First-principles data

According to r2SCAN meta-GGA, rhombohedral WPaAlO₇ (space group R3m, rhombohedral) has a magnetic moment per atom of 0.0 μ_B/atom.
According to r²SCAN+rVV10, rhombohedral AgAsS₂ (space group R3̄, rhombohedral) has a magnetic moment per atom of 0.0 μ_B/atom.
According to r2SCAN meta-GGA, monoclinic LaLi₂SbS₄ (space group C2, monoclinic) has a magnetic moment per atom of 0.0 μ_B/atom.
At the r²SCAN+rVV10 level, Pb2BrCl3 (space group Pmc21) shows a magnetic moment per atom of 0.0 μ_B/atom.
At the r²SCAN+rVV10 level, hexagonal AuLaGe (space group P6₃mc, hexagonal) shows a magnetic moment per atom of 0.0 μ_B/atom.
At the r²SCAN+rVV10 level, monoclinic RbB₂F₇ (space group Cm, monoclinic) shows a magnetic moment per atom of 0.0 μ_B/atom.
At the r²SCAN+rVV10 level, monoclinic NaCs₂BP₂ (space group C2/m, monoclinic) shows a magnetic moment per atom of 0.0 μ_B/atom.
At the r2SCAN meta-GGA level, trigonal Li₂SiF₆ (space group P312, trigonal) shows a magnetic moment per atom of 0.0 μ_B/atom.
According to DFT (PBEsol), GaAl (space group I4/mmm) has a magnetic moment per atom of 0.0 μ_B/atom.
According to r2SCAN meta-GGA, orthorhombic Nb₆BaO₁₆ (space group Amm2, orthorhombic) has a magnetic moment per atom of 0.0 μ_B/atom.
At the r2SCAN meta-GGA level, hexagonal Ru₂Y₂Te (space group P6₃/mmc, hexagonal) (remark: the magnetic order is undecided) shows a magnetic moment per atom of 0.0 μ_B/atom.
At the r²SCAN+rVV10 level, orthorhombic Cd₃I₄Br₂ (space group Pmmn, orthorhombic) shows a magnetic moment per atom of 0.0 μ_B/atom.